We ran PBE+D3(BJ) on BaSr3F4Cl4 (#107) and found that its conduction-band effective mass is 0.60 m0. We ran DFT (PBEsol) on orthorhombic MgSiN2(100) surface (#33) (13.2 Å film) and found that its VBM depth below vacuum is 4.86 eV. When the (100) surface of ZrTiSi2 (P21/m) (5.1 Å film) is calculated with DFT (PBEsol), the mean nearest-neighbour distance is 2.574 Å, the geometric slab thickness excluding atomic radii is 3.627 Å and the minimum distance between any two atoms is 2.548 Å. We ran DFT (PBEsol) on polar orthorhombic HfO2(100) surface (#29) (5.2 Å film) and found that its surface formation energy is 2.85 J/m². When Zn on the Sn site in ζ′-Au5Sn (#155) (1 in 4) is calculated with DFT (PBE) (remark: doubtful: it includes the strain energy of another functional's geometry), the energy of substitution is -0.13 eV. When IrCo2Ni(110) surface (#47) (8.4 Å film) is calculated with PW91 (remark: not the ground state), the net magnetization is 1.22 μB per atom. We ran DFT (PBE) on CuPt-type In0.5Ga0.5As(11-20) surface (4.2 Å film) and found that its VBM depth below vacuum is 5.20 eV. We ran PBE+D3(BJ) on Ga3Al2As4P (#8) and found that its volume is 22.5 Å³/atom.